First-principles data

When the (101) surface of MnFe8 in I4/mmm is calculated with DFT (r2SCAN), the surface energy is 2.38 J/m2.
We ran DFT (r2SCAN) on the (112) surface of FeIr3 in I4/mmm and found that its surface energy is 2.38 J/m2.
When an InSn3Sb(20-25) slab in R3m is calculated with r2SCAN+rVV10, the surface energy is 0.80 J/m2.
When a Ti4MnGaAl2(210) slab in Pmmm is calculated with DFT (r2SCAN), the surface energy is 1.97 J/m2.
When the (221) surface of TiMn3Co8Si4 in Pm-3m is calculated with DFT (r2SCAN), the surface energy is 2.70 J/m2.
When a Tl6Se2S(2-1-12) slab in P31m is calculated with r2SCAN+rVV10, the surface energy is 0.31 J/m2.
We ran DFT (r2SCAN) on a CoPd5Ge3(122) slab in Amm2 and found that its surface energy is 1.33 J/m2.
When the (11-20) surface of Be4As2S in P3m1 is calculated with r2SCAN+rVV10, the surface energy is 0.69 J/m2.